Computed values

Crystal	Space group	Case	Theory	Remark	Result
layered hexagonal AlN alloyed with Zn and Zr (4.17% and 4.17% of the cation sublattice, respectively), flat layers imposed	-	stress-free, one quasi-random Al44Zn2Zr2N48 cell	r2SCAN	not checked against measurements	a-axis lattice constant 3.318 Å; c-axis lattice parameter 4.201 Å
amorphous Al2O3 surface at a coverage of 7.2 OH per nm²	-	surface O atom (bonded to H and Al, and to Si of the adsorbate; 0.1 Å below the adsorbate-free surface's top heavy atom) beside intact adsorbed SiH2I2, coverage 0.90 per nm²	r²SCAN+rVV10	one small patch, and a learned potential made the glass; the surface is metastable, as it has a lower form; partly dissociated, with a bond stretched by over 18%; a bond of the surface opens	O–H bond length 0.96 Å; O–Al bond length 1.87 Å; bond length between surface O and adsorbate Si 1.80 Å
gas-phase reaction TiI4 → TiI3 + I	-	-	a collision-limit estimate on PBE0-D3(BJ)	not checked against measurements	upper-bound log10 k(p→∞) at 200 °C, with k in s⁻¹ -7.6; upper-bound log10 k(p→∞) at 300 °C, with k in s⁻¹ -3.2; upper-bound log10 k(p→∞) at 400 °C, with k in s⁻¹ -0.1
R3m InGaZnO4 with 11.1% of the Zn atoms replaced by Nb (1.4×10²¹ cm⁻³)	-	crystal with Ga and Zn in separate layers, periodic array of neutral dopants, at the undoped r2SCAN lattice, no spin-orbit coupling	TASK on r²SCAN geometries	not checked against measurements	dopant-induced VB edge shift (host-core reference) -0.204 eV; spectral weight retained by the valence band edge 73 %; projection of the VBM state onto Nb 0.5 %; E_v(minority spin) − E_v(majority spin) 0.008 eV; energy shift of the bottom of the conduction band on doping, with the cores of the host atoms lined up -0.042 eV; fraction of spectral weight preserved at the conduction band edge 98 %
amorphous InGaZnO4 (cooled at 270 K/ps)	-	In atom (bonded to 6 O; 3.88 Å from the defect) at an O vacancy holding two H (charge 0; as two H on metals; the missing O was bonded to 2 Ga and 1 Zn; nearest metals Zn at 1.8 Å, Ga at 2.0 Å, Ga at 2.2 Å, In at 3.6 Å and Zn at 3.7 Å)	r2SCAN	such values missed their lab check, which had only other elements; a learned potential made the glass; includes a lasting rearrangement of the glass	¹¹⁵In C_Q 148 MHz; asymmetry η_Q of the quadrupole coupling tensor 0.86
the reaction CHNH* → CH* + NH* on Mo(111)	-	-	r²SCAN+rVV10//rev-vdW-DF2	the same calculation in rev-vdW-DF2 missed its lab check	activation barrier relative to the adsorbed reactant 0.45 eV
polar o-HfO2 with 3.12% of the cations replaced by Ba and 1.56% of the O sites left vacant as compensation	-	(111) film at +3% biaxial strain, one quasi-random Hf31BaO63 cell, single domain, axis 1 the long one and 3 along the polarization as counted from fluorite	r²SCAN+rVV10	not checked against measurements	stiffness matrix element C11 172 GPa; stiffness matrix element C22 337 GPa; stiffness matrix element C33 336 GPa; stiffness matrix element C23 85 GPa; stiffness matrix element C13 17 GPa; stiffness matrix element C12 49 GPa
NiSi (nickel monosilicide)	Pnma	isolated 2.34 nm thick (010) slab, 14 atomic layers, 300 K, current along [100]	PBEsol on rescaled r²SCAN geometries	not checked against measurements	Sharvin conductance per unit width with E_F shifted by -0.2 eV 15.6 G₀/nm; Sharvin conductance per unit width with E_F shifted by -0.1 eV 16.3 G₀/nm; Sharvin conductance per unit width with E_F shifted by +0.1 eV 17.7 G₀/nm; Sharvin conductance per unit width with E_F shifted by +0.2 eV 19.0 G₀/nm
Al8Mo3	C2/m	jump of one host Al atom into a neighboring Al vacancy, 2.65 Å jump with fractional vector -0.04, -0.5, 0.18, from the 4i Al site whose nearest neighbor is Al at 2.65 Å to an equivalent one, cell with β = 101°	r2SCAN	not checked against measurements	energy barrier E_b 0.62 eV
diamond cubic Si	Fd-3m	Cu on Si's site, charge -2, spin 1/2, about Cs symmetry, nucleus: Cu with 4 Si at 2.27 to 2.31 Å, part of the defect, 2.31 Å from the atom with the most spin	DD-PBE0 on HSE06 geometries	transition-metal guests' couplings missed their lab check; the orbital term is left out, and may be large	b(⁶³Cu) in A∥ = a + 2b 57.9 MHz
LaGa2	P6/mmm	r2SCAN structure	LAK + Boltzmann transport with a constant mean free path	the same calculation in r2SCAN missed its lab check; the lattice has imaginary phonons at 295 K in one or more functionals; a component's sign depends on the scattering that is assumed	low-field ordinary Hall constant at 295 K for a field applied along the a direction (positive if hole-like) 0.761 ×10⁻¹⁰ m³/C; low-field ordinary Hall coefficient R_H at 295 K for B ∥ c -0.815 ×10⁻¹⁰ m³/C; low-field ordinary Hall constant at 295 K, averaged over field directions (positive if hole-like) 0.236 ×10⁻¹⁰ m³/C
the reaction RuCl2(CO)* → RuCl(CO)* + Cl* on Ru(0001)	-	-	harmonic transition-state theory on optB88-vdW//rev-vdW-DF2	the same calculation in rev-vdW-DF2 missed its lab check on barriers; the saddle is mainly another motion than the bond's breaking	log10(k_f/s⁻¹) at 200 °C 12.1; log10(k_f/s⁻¹) at 300 °C 12.2; log10(k_f/s⁻¹) at 400 °C 12.3; log10 of the reverse rate constant in s⁻¹ at 300 °C, per site at unit coverages 5.5
gaseous Nb(NH2)5⁻	-	doublet, anion of: pentaamidoniobium	ωB97X-D3(BJ)	-	minimum center–ligand bond length r(Nb–N) 2.041 Å; longest Nb–N distance from the central atom to a ligand 2.090 Å; smallest angle between two Nb–N bonds at the same Nb atom 88 deg; largest ∠N–Nb–N 169 deg
reconstructed fluorinated monoclinic HfO2(-111) surface bearing F, after replacement of 2.3 O atoms per nm² with 2 F each	-	reaction O(surface) + 2 HF(g) → 2 F(surface) + H2O(g), 1.31 nm² cell	HSE06//r²SCAN+rVV10	not checked against measurements; a rebuilt layer, which a real surface needn't reach	average reaction energy from zero to this coverage -1.28 eV; avg. reaction energy, initial coverage 1.5 nm⁻², final coverage as stated -1.33 eV
ordered Hf0.5Zr0.5O2	Pc	O_i–O_i center, polar orthorhombic phase, Hf and Zr in alternate (001) planes, charge +1, spin 1/2, about C1 symmetry, nucleus: O with 2 Zr at 2.07 to 2.18 Å and 1 Hf at 2.08 Å, 2.64 Å from the atom with the most spin	r²SCAN on HSE06 geometries	this charge is never the stable one	e²qQ/h for ¹⁷O 2.04 MHz; Voronoi spin population of the atom 0.022 electrons
wurtzite Al0.75Sc0.25N with B on 2.08% of the cation sites	-	stress-free, one quasi-random Al35Sc12BN48 cell, uniform polarization reversal through the layered hexagonal structure	LDA	the same calculation in r2SCAN+rVV10 missed its lab check; real films switch at far lower fields	intrinsic switching field from the maximum slope of the energy path, forward 13.6 MV/cm; intrinsic E_c from the steepest slope of the path (backward) 13.4 MV/cm
O vacancy near the Si4O5N2-on-Si(001) interface after F addition to the defect	-	0.3 Å into the amorphous Si4O5N2 from interface 1	r2SCAN	one site in one model; its depth differs with its charge; not checked against measurements	binding energy (positive if bound) relative to interstitial F 4.7 Å into the amorphous Si4O5N2 (Fermi level at the VBM of Si) 1.24 eV
an isolated pair of neutral Ne and Pt atoms	-	lowest electronic state found, head-on collision, by centre-of-mass energy	scalar-relativistic LDA	not checked against measurements; lacks spin-orbit coupling, which matters here	distance of closest approach r_0 at E = 1 eV 1.842 Å; distance of closest approach r_0 at E = 3 eV 1.632 Å; distance of closest approach r_0 at E = 10 eV 1.413 Å; distance of closest approach r_0 at E = 30 eV 1.205 Å; distance of closest approach r_0 at E = 100 eV 0.963 Å
gas-phase dissociative ionization e⁻ + ZnH(hmds) → Zn(hmds) + H⁺ + 2 e⁻	-	hmds: bis(trimethylsilyl)amido	r²SCAN-D4//ωB97X-D3(BJ)	not checked against measurements	thermodynamic threshold energy at 0 K 17.03 eV
adsorbed O2 on bare Ti(0001)	-	coverage 0.84 per nm², reacted: split into 2 × O (on Ti), 1 O-O bond opened	vdW-DF2	-	shortest bond from adsorbate O to surface Ti 1.94 Å
a-Hf2Si2O5N2	-	reaction Si-O + HF → Si-F + H-O of one molecule with one Si-O bond, at one 1.68 Å bond picked as typical, with the attacked Si bonded to 2 O and 2 N, and the leaving O to 1 Si and 2 Hf at angles of 92° and 127° to the bond	rev-vdW-DF2 on r²SCAN+rVV10 geometries	the same calculation in r2SCAN+rVV10 missed its lab check on reaction energies; a learned potential made the glass; other bonds change too; the search is unsure in glasses with a metal; the attacked bond doesn't fully break	reaction energy relative to the gas-phase molecule and the pristine glass (negative = exothermic) -0.20 eV
wet chemical oxidation of the Si-Si bond of SiH2(OH)-SiH3 (Si cluster model) with aqueous H2O2	-	3 further explicit waters, etchant at 1 mol/L, multistep oxidation	B3LYP-D4/C-PCM	this method missed its lab check	free energy difference at 25 °C between the two points that fix the ωB97M-V barrier (upper minus lower) 79.0 kJ/mol
a-SiO2 with a surface OH coverage of 4.1 per nm²	-	bis(ethylcyclopentadienyl)ruthenium adsorbed on a full inhibitor layer of acetic acid (bound by AcOH + OH* → C2H3O2* + H2O; 3.4 per nm²), 1.45 nm² cell, gas at 10 Pa	transition-state theory on ωB97M-V//r²SCAN+rVV10	not checked against measurements; one patch of a glass that a learned potential made; the slab has a lower form; with estimated vibrations	common logarithm of the fraction of sites occupied by the intact molecule at equilibrium at 250 °C, disregarding reactions -6.3
a-InGaZnO (In:Ga:Zn = 1:3:6)	-	Zn atom (bonded to 4 O at 1.90 to 2.14 Å), defect-free, quenched sample 4	HSE06 on r²SCAN geometries	such values missed their lab check; a learned potential made the glass	C_Q(⁶⁷Zn) 27.4 MHz
AlP (aluminum phosphide)	F-43m	Mg_Al at the (111) intrinsic stacking fault, charge -1, relative to its site in the bulk on the polar fault's lower-energy side	PBEsol on rescaled r²SCAN geometries (VASP)	not checked against measurements; uncertain by about 0.005 eV from the potential step across the fault	relative energy of the site with local hexagonal stacking 0.4 Å from the fault midplane on the cation-face side -0.008 eV; segregation energy E_seg (negative if favourable) in locally hexagonal stacking, 2.8 Å from the fault centre on the anion-face side -0.018 eV
wurtzite AlN with 8.33% Ga on the cation sublattice	-	stress-free, one quasi-random Al44Ga4N48 cell, uniform polarization reversal through the layered hexagonal structure	LDA	not checked against measurements	ΔE_sw (switching barrier) 225.1 meV per formula unit; energy of the switched state relative to the initial state, with the dopant sites unchanged 0.0 meV per formula unit
AlN (aluminum nitride)	-	Si_N, charge 0, spin 1/2, about C1 symmetry, nucleus: Al with 3 N at 1.85 to 1.89 Å and 1 Si at 2.26 Å, 2.26 Å from the atom with the most spin	HSE06	-	quadrupole coupling constant C_Q(²⁷Al) 5.24 MHz; asymmetry of the EFG tensor 0.78; Voronoi spin population of the atom 0.110 electrons; N_s↑ − N_s↓ in the atom's PAW sphere 0.011 electrons; atomic p spin population ρ_p (PAW sphere) 0.037 electrons; integrated d spin density inside the atomic PAW sphere 0.013 electrons
4H-silicon carbide	-	V_C–V_Si center, 4H polytype, charge -3, spin 1/2, on the hexagonal site of C and the quasi-cubic site of Si, about Cs symmetry, nucleus: Si with 4 C at 1.87 to 1.90 Å, 6.2 Å from the atom with the most spin, mean of 2 alike	PBEsol on HSE06 geometries	-	Voronoi spin population of the atom 0.011 electrons
hexagonal lanthanum oxide	P-3m1	N_i, in the growth that favours it most, with chemical potentials relative to the elements of -1.03 eV for N	r²SCAN with HSE06 band edges	a lower state may be missing; the guest may have taken a host atom's site; not checked against measurements	ΔE_f(q = -3) with the Fermi energy at the VBM 13.38 eV
amorphous Si3N4, surface groups: 4.3 NH2/nm² + 4.3 NH/nm²	-	reaction [C4H8O]* + Mo(CO)6 → [C4H8O]Mo(CO)5* + CO at a full inhibitor layer of butanal (bound by butanal → C4H8O*; 0.9 per nm²), 1.16 nm² cell	ωB97M-V//r²SCAN+rVV10	not checked against measurements; its edge-sharing tetrahedra may be unusually reactive; one patch of a glass that a learned potential made; the slab has a lower form	reaction energy before product desorption, relative to the separated reactants 1.28 eV
aqueous-phase redox equilibrium [FeCl2(H2O)4]⁺ + e⁻ ⇌ [FeCl2(H2O)4]⁰	-	-	PBE0-D3(BJ)/SMD//B3LYP-D4 with no outer waters and a literature proton hydration energy	the same calculation in ωB97M-V/SMD missed its lab check; the method's mean absolute error on like measurements is 0.38 V	E° vs SHE 0.83 V
polar orthorhombic Hf0.5Zr0.5O2 (space group 29) with a cation-site Sn fraction of 6.25%	-	(001) film at -2% biaxial strain, one quasi-random Hf15Zr15Sn2O64 cell	r²SCAN+rVV10	-	V/N_cation 32.60 Å3; mean anion polar displacement (fluorite reference) 0.299 Å; mean biaxial stress (tension positive) -10.0 GPa